{"compound": "Ag4Cu intermetallic", "system": "(001)-oriented film, about 9 Å thick ({111} on the underlying cubic axes)", "method": "GGA-PBEsol", "lattice parameter a [Å]": 4.878, "unit-cell parameter b [Å]": 7.408, "mean NN distance [Å]": 2.698, "vertical height h between the lowest and highest atoms [Å]": 6.961}
{"compound": "FeNi4", "space_group": "I4/m", "method": "r²SCAN", "average volume per atom [Å^3/atom]": 10.8}
{"compound": "cadmium zinc telluride CdZn3Te4", "space_group": "Pmm2, No. 25", "method": "HSE", "m_e* [m₀]": 0.11}
{"compound": "palladium platinum sulfide PdPt3S4", "space_group": "P42/m, No. 84", "system": "neutral Pd-on-S antisite defect, 32-atom cell, from the pure elements", "method": "GGA-PBEsol", "defect formation enthalpy ΔH_f [eV]": 2.94}